DFT results

Calculations on a surface Ru atom (bonded to O and 9 Ru, and to I of the adsorbate; 1.1 Å below the adsorbate-free surface's top heavy atom; one of 3 alike) beside intact adsorbed HfI4 on Ru(0001), with a quarter layer of O in hcp hollows (2×2) (coverage 0.99 per nm²) with r2SCAN on r2SCAN+rVV10 geometries (remark: partly dissociated, with a bond stretched by over 18%; a bond of the surface opens) yield an atoms-in-molecules (AIM) charge on Ru in the ground state of 0.24 e, a Bader charge on Ru in the core-hole state, including the charge of the hole of -0.07 e and a range (max − min) of Ru 3d5/2 shifts over like atoms in the initial-state approximation of 0.09 eV. With r2SCAN on r2SCAN+rVV10 geometries, we obtain for a surface Ru atom (bonded to 6 Al and 4 Ru, and to Cl of the adsorbate; level with the adsorbate-free surface's top heavy atom; one of 4 alike) beside reacted PCl3 (split into P (on Al and Ru) and 3 × Cl (on Al and Ru)) on clean RuAl(110) (adsorbed at a surface density of 1.00 × 10¹⁴ per cm²) (remark: other products may be lower) an atoms-in-molecules (AIM) charge on Ru in the ground state of -1.52 e, a Bader charge on Ru in the core-hole state, including the charge of the hole of -1.39 e and a range (max − min) of Ru 3d5/2 shifts over like atoms in the initial-state approximation of 0.21 eV.